rev-vdW-DF2 gives the band of the Si-O stretch of O bonded to Hf and Si (one mode per cell) at the reacting site after the step O-H* + Hf(MeCp)2Me(OMe) → O-Hf(MeCp)2Me* + MeOH on α-cristobalite SiO$_2$(101) with a single-silanol density of 4.9 nm⁻² (1.6 nm² cell) (remark: not checked against measurements; the product may have lower forms) an IR intensity per cell from the dynamic dipole normal to the surface of 340 km/mol.